Computed values

DFT-HSE06 run on tetragonal ZnAl2GeN4 (I-42m, no. 121) finished: net moment = 0.00 μB per atom
DFT-HSE06 run on GaAlN2 (P3m1) finished: net moment = 0.00 μB per atom
DFT-r2SCAN run on SrBe3O4 (P-62c) finished: net moment = 0.00 μB per atom
r2SCAN+U run on monoclinic Na2Mn2Si2O7 (P2_1/c, no. 14) finished: net moment = 0.00 μB per atom
DFT-r2SCAN run on triclinic Pt7Sn8RuS8 (P1, no. 1) finished: net moment = 0.00 μB per atom
r2SCAN+rVV10 run on hexagonal La4Pt3Te (P6_3/mmc, no. 194) finished: net moment = 0.00 μB per atom
DFT-r2SCAN run on rhombohedral LuWN3 (R3c, no. 161) finished: net moment = 0.00 μB per atom
DFT-HSE06 run on cubic Ba2ZnMoO6 (Fm-3m, no. 225) finished: net moment = 0.00 μB per atom
r2SCAN+rVV10 run on hexagonal Ho6RhSb2 (P-62m, no. 189) (remark: 4f moments left out) finished: net moment = 0.36 μB per atom
DFT-r2SCAN run on BiAl31N32 (P-43m) finished: net moment = 0.00 μB per atom
HSEsol run on double perovskite tricalcium tellurate finished: net moment = 0.00 μB per atom
r2SCAN+rVV10 run on orthorhombic Cs2MnF8 (Pnma, no. 62) (remark: the magnetic order is undecided) finished: net moment = 0.09 μB per atom
r2SCANh run on rhombohedral Ga15AlAs12P4 (R3m, no. 160) finished: net moment = 0.00 μB per atom
DFT-r2SCAN run on Nd3TaO7 (C2221) (remark: 4f moments left out) finished: net moment = 0.00 μB per atom
r2SCAN+rVV10 run on monoclinic CaMg(AsO4)F (C2/c, no. 15) finished: net moment = 0.00 μB per atom
DFT-r2SCAN run on monoclinic CrZrNbTe4 (Cm, no. 8) finished: net moment = 0.00 μB per atom